DFT results

Crystal, Symmetry, Case, Functional, Remark, Result
Ru7IrNi2, P3m1, -, HSE06 hybrid DFT, -, calculated electronic band gap 0.00 eV
Co-Pd-Ni compound Co3Pd4Ni, Pmm2, -, HSE06 hybrid DFT, -, net magnetization 1.08 μ_B/atom
Mg3 S2 Se2 Zn1, P3m1, lattice parameters set to Cd3ZnS2Se2 values, vdW-DF, -, calculated Eg^dir 1.835 eV
Hf3Zr3PtSb2, P-62m, +2% biaxial strain in the (0001) plane, MS-B86bl, -, volume per atom 21.9 Å³ per atom
In1 Sb4 Te7, P-3m1, -, r2SCAN+D3(BJ), -, ΔEf -0.17 eV/atom
LiNbTe2, P63/mmc, -, mTASK, -, effective mass of electrons 0.48 m0
C9H8BrNO, P-1, -, DFT-LDA, doubtful, effective mass of electrons 2.80 m0
C8H8BrNO2, P21, +4.5% shear strain between [100] and [010], DFT-LDA, -, calculated electronic band gap 2.32 eV